Computed values

Formula, Space group, experiment, Theory, Result
TaNb2N, Cmmm, -, DFT (r2SCAN), density 10.62 g/cm³; mean distance to the nearest neighbour 2.152 Å; lattice constant a 4.596 Å; lattice constant b 8.810 Å; lattice constant c 2.942 Å; mean distance from the Nb site to its 2 nearest neighbours 2.104 Å
Cs2CaBr2I2, I4/mmm, -, DFT (r2SCAN), density 3.799 g/cm³; mean distance to the nearest neighbour 3.228 Å; lattice constant a 5.713 Å; lattice constant c 19.27 Å; mean distance from Br to its 2 nearest neighbours 2.857 Å
InPt3, "P63/mmc, hexagonal", "InPt3 (yixunite, Pm-3m): density 18.33 g/cm³", DFT (r2SCAN), density 17.88 g/cm³; mean distance to the nearest neighbour 2.815 Å; lattice constant a 5.703 Å; lattice constant c 4.618 Å; shortest distance from Pt to another atom 2.803 Å
ordered In0.5Al1.5NP, "P3m1, trigonal", -, DFT (r2SCAN), density 3.588 g/cm³; mean distance to the nearest neighbour 2.129 Å; lattice constant a 3.592 Å; lattice constant c 11.84 Å; mean distance from the In site to its 4 nearest neighbours 2.184 Å
Bi2K2O2SSe, "P4mm, tetragonal", -, r²SCAN+D3(BJ), density 6.314 g/cm³; mean distance to the nearest neighbour 2.665 Å; lattice constant a 4.123 Å; lattice constant c 9.888 Å; mean distance from the K site to its 8 nearest neighbours 2.973 Å
Ge3S3Se2Te, "P3m1, trigonal", -, rVV10, density 4.807 g/cm³; mean distance to the nearest neighbour 2.601 Å; lattice constant a 3.574 Å; lattice constant c 18.72 Å; mean distance from the Ge site to its first shell of neighbours 2.527 Å
AlTa4, "I4/m, tetragonal", -, DFT (r2SCAN), density 14.00 g/cm³; mean distance to the nearest neighbour 2.835 Å; lattice constant a 7.160 Å; lattice constant c 3.475 Å; mean distance from the Ta site to its 12 nearest neighbours 2.968 Å
Ti3W, "Cmmm, orthorhombic", -, DFT (r2SCAN), density 8.163 g/cm³; mean distance to the nearest neighbour 2.724 Å; lattice constant a 3.148 Å; lattice constant b 4.608 Å; lattice constant c 9.183 Å; mean distance from the Ti site to its 8 nearest neighbours 2.801 Å
V3HfC2N2, "Pmmm, orthorhombic", -, DFT (r2SCAN), density 8.149 g/cm³; mean distance to the nearest neighbour 2.062 Å; lattice constant a 3.074 Å; lattice constant b 4.213 Å; lattice constant c 6.030 Å; mean distance from the V site to its 6 nearest neighbours 2.127 Å
chalcopyrite GaAgTe2, -, "density 6.05 g/cm³ (chalcopyrite, X-ray), a = 6.283, c = 11.94 Å (chalcopyrite)", hybrid DFT (HSE06), density 5.817 g/cm³; mean distance to the nearest neighbour 2.681 Å; lattice constant a 6.381 Å; lattice constant c 12.14 Å; mean distance from Te to its 4 nearest neighbours 2.721 Å
MgCd3S4, P-43m, -, DFT (r2SCAN), density 4.121 g/cm³; mean distance to the nearest neighbour 2.489 Å; lattice constant a 5.822 Å; mean distance from Mg to its 4 nearest neighbours 2.456 Å; mean distance from Cd to its 4 nearest neighbours 2.544 Å
AuAgCs6O2, "P-6m2, hexagonal", -, DFT (r2SCAN), density 4.820 g/cm³; mean distance to the nearest neighbour 3.044 Å; lattice constant a 7.962 Å; lattice constant c 7.117 Å; mean distance from Au to its 12 nearest neighbours 4.143 Å; mean distance from Ag to its 12 nearest neighbours 4.145 Å
AuCa2As, "Fm-3m, cubic", -, hybrid DFT (HSE06), density 6.113 g/cm³; mean distance to the nearest neighbour 3.143 Å; lattice constant a 7.259 Å; mean distance from the Ca site to its 8 nearest neighbours 3.143 Å
Ag2MgSr2Ba, "I4mm, tetragonal", -, DFT (r2SCAN), density 4.571 g/cm³; mean distance to the nearest neighbour 3.446 Å; lattice constant a 5.678 Å; lattice constant c 24.91 Å; mean distance from Ba to its 13 nearest neighbours 3.710 Å; mean distance from Sr to its 13 nearest neighbours 3.696 Å
PtK2Sb2, "Cmcm, orthorhombic", -, hybrid DFT (HSE06), density 5.130 g/cm³; mean distance to the nearest neighbour 2.974 Å; lattice constant a 7.075 Å; lattice constant b 14.39 Å; lattice constant c 6.572 Å; mean distance from the Sb site to its 3 nearest neighbours 2.709 Å
KSeBiS, "Cm, monoclinic", -, DFT-PBEsol, density 4.850 g/cm³; mean distance to the nearest neighbour 2.688 Å; lattice constant a 6.070 Å; lattice constant b 5.999 Å; lattice constant c 6.754 Å; β of the conventional cell 90.77 °
ordered Al0.5Ga0.5, "P-6m2, hexagonal", -, DFT (r2SCAN), density 4.812 g/cm³; mean distance to the nearest neighbour 2.864 Å; lattice constant a 2.872 Å; lattice constant c 4.670 Å; mean distance from the Al site to its 12 nearest neighbours 2.868 Å
GaIn5Sb6, "P-4m2, tetragonal", -, DFT (r2SCAN), density 5.560 g/cm³; mean distance to the nearest neighbour 2.801 Å; lattice constant a 4.596 Å; lattice constant c 19.43 Å; mean distance from the Sb site to its 4 nearest neighbours 2.812 Å
Ti2HfSc6Mg3, "Cmmm, orthorhombic", -, DFT (r2SCAN), density 3.788 g/cm³; mean distance to the nearest neighbour 3.095 Å; lattice constant a 4.537 Å; lattice constant b 13.65 Å; lattice constant c 8.730 Å; mean distance from Hf to its 12 nearest neighbours 3.123 Å
Au3SnBiSb, Cmcm, -, DFT (r2SCAN), density 11.97 g/cm³; mean distance to the nearest neighbour 2.837 Å; lattice constant a 5.767 Å; lattice constant b 17.34 Å; lattice constant c 5.774 Å; mean distance from Sb to its 6 nearest neighbours 2.865 Å
GaFe, "P6/mmm, hexagonal", -, DFT (r2SCAN), density 7.029 g/cm³; mean distance to the nearest neighbour 2.498 Å; lattice constant a 4.965 Å; lattice constant c 4.169 Å; mean distance from the Ga site to its 6 nearest neighbours 2.514 Å
Y4SeO3F4, "I4mm, tetragonal", -, DFT (r2SCAN), density 5.735 g/cm³; mean distance to the nearest neighbour 2.328 Å; lattice constant a 5.054 Å; lattice constant c 12.66 Å; mean distance from O to its 5 nearest neighbours 2.568 Å; mean distance from Se to its 5 nearest neighbours 2.644 Å
Na3CuAgAuC6, Cm, -, hybrid DFT (HSE06), density 3.817 g/cm³; mean distance to the nearest neighbour 1.788 Å; lattice constant a 11.64 Å; lattice constant b 5.348 Å; lattice constant c 7.432 Å; β of the conventional cell 106.6 °
CdCaSrI6, "P312, trigonal", -, HSE06+D3, density 4.352 g/cm³; mean distance to the nearest neighbour 3.072 Å; lattice constant a 7.835 Å; lattice constant c 7.188 Å; mean distance from Ca to its 6 nearest neighbours 3.146 Å; mean distance from Sr to its 6 nearest neighbours 3.269 Å